Calculated properties

With DSH, we obtain for MgCd4SeTe4 (space group Cm) a calculated largest energy gap near the Fermi level of 1.985 eV and a calculated energy gap between occupied and unoccupied states of 1.985 eV.
With PBEsol, we obtain for neutral antisite nickel on the cobalt sublattice in FeCo₂PtNi₄ (space group No. 47) (32-atom supercell, referenced to the pure elements) a defect formation enthalpy ΔHf of -0.1 eV.
With PBEsol, we obtain for an YbPtGe(010) slab (space group No. 62) (8.7 Å thin film) (remark: doubtful) a N(E) within ~0.2 eV of EF of 2.589 states/eV per atom.
Calculations on Lu substituting for Ti in Ti3Ni4 (space group R-3) (1 in 12) with r²SCAN yield a N(E) within ~0.4 eV of EF of 0.750 states/eV per atom.
With r2SCAN+D3(BJ), we obtain for Se substituting for I (2-fold site) in PtPbBi6I12 (space group R-3) (1 in 24) (remark: doubtful) a substitution energy E_sub of 0.9 eV.
With HSE06, we obtain for a vanadium-for-titanium substitution (site 2 of 2) in TiTaRu₂ (space group No. 65) (1 of 6 replaced) (remark: doubtful: it includes the strain energy of another functional's geometry) a substitution energy E_sub of 1.7 eV.
With PBEsol, we obtain for a slab model of the (100) surface of BaPtAuBi₂ (roughly 10 angstroms thick, using the ordered phase's crystallographic axes) an a-axis length of 4.887 Å, a unit cell dimension b of 10.98 Å, a mean nearest-neighbour distance of 2.865 Å and a thickness excluding van der Waals radii of 8.288 Å.
With rev-vdW-DF2, we obtain for a LaIr₂GaGe(100) slab (space group No. 129) (8.4 Å thin film) a N(E) within ~0.2 eV of EF of 0.560 states/eV per atom.
Calculations on MgCd₃S₂Se₂ (space group No. 8) with M06-HF yield a calculated band gap of 6.7 eV.
Calculations on an antimony-for-sulfur substitution (site 3 of 5) in Sn₄PtS₁₀ (space group No. 164) (1 of 30 replaced) with MS-PBEl (remark: doubtful: the moment doesn't fit the electron count, so bands are partly filled on this k-mesh) yield a total spin moment per cell of 0.750 Bohr magnetons and a highest spin magnetic moment among all atomic sites of 0.130 Bohr magnetons.
Calculations on NiSe (space group No. 164) with r²SCAN yield a N(E) within ~0.4 eV of EF of 0.824 states/eV per atom.
Calculations on MoPd₁₂Au₃ (space group No. 123) with r²SCAN yield a N(E) within ~0.4 eV of EF of 1.015 states/eV per atom.
Calculations on Ti substituting for Ta in Ta2CoAl3 (space group R-3m) (1 in 8) with r2SCAN+SOC yield a N(E) within ~0.4 eV of EF of 0.732 states/eV per atom.
Calculations on an Y₂Sc₂AlN₅(110) slab (space group No. 12) (12.1 Å thin film) with HSE06 yield an E_vac − E_CBM of 1.9 eV.
With DD-r2SCANH, we obtain for a tungsten-for-scandium substitution in ScRhZn₄ (space group No. 216) (1 of 4 replaced) (remark: doubtful: the k-mesh, or the interpolation on it, may be too coarse) a calculated energy gap between occupied and unoccupied states of 0.099 eV.
Calculations on YScSi (space group I4/mmm) with PBEsol yield a N(E) within ~0.2 eV of EF of 1.300 states/eV per atom.
With r2SCAN+D3(BJ), we obtain for Na₂HfI₆ (space group No. 148) (remark: doubtful) a CBM effective mass of 1.63 m_e.
Calculations on RuIr₃ (space group No. 194) with SG4 yield a calculated band gap of 0.0 eV.
Calculations on a Rb₂CdF₄(001) slab (space group No. 139) (6.9 Å thin film) with PBEsol+D3 yield an ionization potential of 5.4 eV.
Calculations on a neutral O interstitial in Fe7Pt3Ni2 (space group P2/m) (24-atom cell, from the pure elements) with r²SCAN yield a defect formation enthalpy ΔHf of -1.9 eV.
With PET-OMat-S (machine-learned potential), we obtain for LuB₁₂ (space group No. 225) an average volume per atom of 8 Å³/atom.
With r²SCAN, we obtain for a ruthenium-for-iridium substitution in Cs₃IrO₄ (space group No. 139) (1 of 4 replaced) (remark: doubtful: the run may have ended in a false, metastable or unconverged electronic or spin state) a substitution energy E_sub of 0.2 eV.
Calculations on a niobium-for-tantalum substitution (site 4 of 4) in a sheet of Ta₄WSe₁₀ (1 of 8 replaced) with vdW-DF2 yield a N(E) within ~0.4 eV of EF of 0.495 states/eV per atom.
With PBEsol, we obtain for a 2D form of BiAsSe₃ (remark: doubtful) an ionization potential of 5.7 eV.
Calculations on MgInSiN₃ (space group No. 9) with PET-MAD-S 1.6 (machine-learned potential) yield a K0 of 160 GPa.
With HSE06, we obtain for a slab model of the (001) surface of Ag₄Cu (thickness ≈ 11 Å, indexed as {103} in the underlying tetragonal cell, Au substituted for the outermost Ag) a calculated band gap of 0.0 eV.
Calculations on Rh₂CuAl₃ (space group No. 10) with r²SCAN yield a unit cell dimension b of 2.950 Å, a ρ_calc of 7.353 g/cc, a mean nearest-neighbour distance of 2.565 Å and a mean separation ⟨d⟩ between copper and its 8 closest neighbors of 2.585 Å.
With N12, we obtain for Ru a N(E) within ~0.4 eV of EF of 0.828 states/eV per atom.
With HISS, we obtain for the (10-11) surface of Mn3Ge (space group P63/mmc) (15.0 Å film) (remark: doubtful: it includes the strain energy of another functional's geometry) an E_surf of 0.9 J/m².
With r2SCAN+SOC, we obtain for an Y₄Au₃Zn(110) slab (space group No. 123) (7.5 Å thin film) (remark: doubtful) a N(E) within ~0.2 eV of EF of 0.791 states/eV per atom.
Calculations on VSnO₄ (space group No. 65) with HISS yield a G_VRH of 133.2 GPa, an E_Hill of 342.4 GPa, a highest spin magnetic moment among all atomic sites of 0.870 Bohr magnetons, a Poisson's ratio νH in the Hill approximation of 0.286, a longitudinal acoustic velocity (polycrystalline average) of 8.541 km s⁻¹ and a speed of sound (shear waves, polycrystal) of 4.678 km s⁻¹.
With HSE06, we obtain for a cadmium-for-gallium substitution (site 5 of 6) in InGa₆As₆Sb (space group No. 8) (1 of 18 replaced) a calculated largest energy gap near the Fermi level of 0.422 eV and a calculated energy gap between occupied and unoccupied states of 0.000 eV.